Computed values

PBEsol on HSE06 geometries predicts that a Nᵢ-Si_Al pair in wurtzite AlN (charge +1, spin 1/2, about Cs symmetry, nucleus: Al with 4 N at 1.87 to 1.89 Å, 4.21 Å from the atom with the most spin, mean of 2 alike) (remark: the isotropic part lacks core polarization) has an a_iso(²⁷Al) of 4.74 MHz and a ²⁷Al anisotropic hyperfine constant b (A∥ = a + 2b) of 0.61 MHz.